Simulation summary

compound	symmetry	functional	result
Br6 Ir1 Mn1	R-3	PET-OMat-S (machine-learned potential)	elastic constant C44 17.10 GPa; highest zone-centre vibration of the computed cell 196.9 cm⁻¹; Poisson's ratio (Hill average) 0.247; longitudinal speed of sound in a polycrystal 2.671 km/s; transverse speed of sound in a polycrystal 1.548 km/s; elastic Debye temperature 172.2 K
Cd3 Mg1 Se6 Zn2	P3m1	PET-MAD-S 1.6 (machine-learned potential)	elastic constant C44 15.60 GPa; Poisson's ratio (Hill average) 0.338; longitudinal speed of sound in a polycrystal 3.865 km/s; transverse speed of sound in a polycrystal 1.911 km/s; elastic Debye temperature 214.6 K
Zn2ScAl3O8	R-3m	MACE-MPA-0 (machine-learned potential)	elastic constant C44 73.60 GPa; Poisson's ratio (Hill average) 0.293; longitudinal speed of sound in a polycrystal 8.192 km/s; transverse speed of sound in a polycrystal 4.429 km/s; elastic Debye temperature 674.5 K
Co1 Fe3 Ni2	P4/mmm	EAM (force field)	elastic constant C44 98.54 GPa; Poisson's ratio (Hill average) 0.344; longitudinal speed of sound in a polycrystal 4.944 km/s; transverse speed of sound in a polycrystal 2.409 km/s; elastic Debye temperature 358.5 K